First-principles data

formula	space group	case	functional	remark	result
α-quartz SiO₂	P3₂21	Tc_Si defect, charge-state-specific ground-state geometry	hybrid DFT (HSE06)	not checked against measurements	relaxation volume for q = -1, EF at the VBM 32.7 Å³; defect relaxation volume in charge state -1 at EF = E_CBM 15.9 Å³
Ta	Im3̄m	Ag diffusion via vacancies, Ta-site substitutional–vacancy pair, vacancy also on the Ta site	optB86b-vdW on r²SCAN geometries	not checked against measurements	migration energy for three-dimensional diffusion 0.98 eV; energy of the highest solute–vacancy exchange transition state above the lowest-energy solute–vacancy pair 0.98 eV; solute–vacancy binding energy (positive = attractive) 0.29 eV